Compound & System & Method & Wiberg bond order from Bi to the ligand's alcohol O & Lowest Wiberg bond order from Bi to the ligand's carboxyl O & Highest Wiberg bond order from Bi to the ligand's carboxyl O & Lowest Wiberg bond order from Bi to water & Highest Wiberg bond order from Bi to water \\
\hline
aqueous [Bi(C6H4O7)(H2O)3]⁻ & distorted pentagonal pyramidal, singlet, ligand bound by 1 alcohol O and 2 carboxyl O; ligand, in any protonation state: citrate & ωB97M-V/SMD//B3LYP-D4 with no outer waters & 0.64 & 0.32 & 0.39 & 0.16 & 0.23 \\